Calculated properties

Calculations on FrHgF3 (Pm-3m) with r2SCAN yield a CBM effective mass of 0.33 m_e.
With HSE06, we obtain for Ba3Cu2O4F2 (No. 139) a calculated smallest valence-to-conduction band separation at the same k-point of 3.31 eV.
Calculations on CoPd12Sn3 (No. 123) with r2SCAN yield a ⟨q_Bader⟩(Co) of 0.61 e, a ⟨q_Bader⟩(Pd) of -0.27 e and a ⟨q_Bader⟩(Sn) of 0.88 e.
With r2SCAN, we obtain for high-temperature Ba3Y(BO3)3 a B of 75.8 GPa.
Calculations on SiO2 (R-3) with r2SCAN yield a per-atom electron population of the occupied Si(3p) states of 0.9, a centre of gravity of the occupied Si 3p states with respect to the top of the valence band of -4.56 eV, a per-atom electron population of the occupied O(2p) states of 5.2 and a centre of gravity of the occupied O 2p states with respect to the top of the valence band of -2.71 eV.
Calculations on RbThS2F (No. 11) with r2SCAN+rVV10 yield a mh* (∥ b) of 3.0 m_e, a hole eff. mass (3° from c) of 5.8 m_e and a hole effective mass at 3° from the normal to the bc plane of 22 m_e.
Calculations on CsLiBaP2O7 (No. 14) with r2SCAN yield a C11 of 74.8 GPa, a C12 of 17.3 GPa, a C13 of 19.9 GPa, a C22 of 58.3 GPa, a C23 of 29.3 GPa and a C33 of 67.6 GPa.
With r2SCAN, we obtain for the 119Sn Mössbauer parameters of SnTaS2 (No. 194) an isomer shift at Sn nuclei (CaSnO3 or SnO2 standard) of 3.10 mm/s, a tin quadrupole splitting Δ of -1.36 mm/s, an electric field gradient Vzz at Sn of 16.4 ×10²¹ V/m² and an EFG asymmetry parameter η at the Sn site of 0.00.